First-principles data

* alpha-B, +0.8% uniaxial strain along [11-20]: r2SCAN computed band gap 1.6 eV [expt.: unstrained B (phase not stated): band gap = 1.55 eV (298 K)]
* TeAsBr (P3m1), on the lattice of TeAsI: GW (G0W0@r2SCAN) computed band gap 1.6 eV
* Ta2NiF12 (P-1): PBEsol+DMFT computed band gap 5.1 eV
* ZnCdSi2O6 (P3m1): PBEsol+SOC computed band gap 0.3 eV
* ScCa3NSb2 (Immm): PBEsol computed band gap 0.0 eV
* LuPdAl (Pnma): PBEsol+SOC computed band gap 0.0 eV
* ZnCdMg2O4 (P3m1): GW (G0W0@r2SCAN) computed band gap 2.3 eV
* Al2NP (R3m), -0.8% biaxial strain in the (10-10) plane: HSE06+D3(BJ) computed band gap 0.3 eV
* V4C3 (R-3m): HSE06 computed band gap 0.0 eV
* Pt4TaCa2Si3 (P-4m2): HSE06 computed band gap 0.0 eV
* C2H6Zn (P21/c), on the lattice of C2H6Cd: r2SCAN+rVV10 computed band gap 4.6 eV
* CuRhMg5 (P4/mmm): TM computed band gap 0.0 eV